First-principles data

Crystal  Space group  System  Theory  Remark  Result  lab value
InGa4AlN6  #143  -  GGA-PBEsol  -  calculated direct band gap 1.754 eV  -
Ge2Si2C  Imm2  -  r²SCAN  -  density of electronic states g(E) within roughly 0.2 eV on either side of the Fermi level 0.070 states/eV per atom  -
ordered In0.6Al0.3Ga0.1P  #6  -  r2SCANh  -  calculated direct band gap 1.995 eV  -
Co4NiPd3  #166  -  r²SCAN  -  crystallographic density D_x 10.16 g/cm3; nearest-neighbor distance averaged over all atoms 2.598 Å; lattice parameter along the a axis 5.234 Å; c-axis lattice parameter 12.68 Å; mean Pd-site bond distance (CN = 12) 2.607 Å  -
C6H13ClN2  #36  -  r2SCAN+D3(BJ)  without LO-TO splitting  top zone-centre optical mode 3155 cm^-1  -
Pd4Ag5  #12  -  PET-MAD-S 1.6 (machine-learned potential)  -  bulk modulus K 117 GPa  -
CdSnO3  #167  (0001) in-plane biaxial strain of -1%  GGA-PBEsol  -  threshold energy for strong absorption (10 per micrometer) 2.907 eV; reflectivity R(λ = 589 nm) 17.47 %; refractive index at 589 nm 2.406; 589 nm extinction coefficient 0.245; refractive index at 193 nm 2.062; 193 nm extinction coefficient 0.922  -
Pd2AuCuSn4  P-3m1  -  mBEEF  doubtful  density of electronic states g(E) within roughly 0.2 eV on either side of the Fermi level 0.349 states/eV per atom  -
SiC  #156  -  LDA  -  total energy with respect to the P63mc structure 1.02 meV atom⁻¹  -
MgGeP2  I-42d  +3% biaxial strain in the (001) plane, other dimensions held  SCAN  -  calculated band gap E_g 1.70 eV  unstrained MgGeP2 (sphalerite, F-43m): band gap = 2.0 eV
LaY2O4  Cmcm  +1.5% biaxial strain in the (001) plane  r²SCAN  -  volume 15.1 A^3/atom  -
Ti3Co2Au3  P-62m  +3.38% shear strain between [11-20] and [0001]  MACE-MPA-0 (machine-learned potential)  -  E_strained − E_unstrained 2.628 meV atom⁻¹; shear stress τ 1.637 GPa  -
TaVW6  #65  -  r²SCAN  -  crystallographic density D_x 17.56 g/cm3; nearest-neighbor distance averaged over all atoms 2.723 Å; lattice parameter along the a axis 6.322 Å; unit-cell parameter b 8.942 Å; c-axis lattice parameter 4.466 Å; mean V-site bond distance (CN = 8) 2.727 Å  -
Ta3Co4Al  #123  -  PBEsol+DMFT  -  largest local d moment surviving at long times in the paramagnet 0.184 μB; highest instantaneous on-site magnetic moment of the d electrons 1.432 μB; quasiparticle mass renormalization 1.347  -
Sr2SH2  #164  -  HSE06  -  ΔH_f -1.26 eV/atom  -
CdGa4P4Se  R3m  on the lattice of CdGa4As4Se  GGA-PBEsol  -  electron band mass 0.05 mₑ  -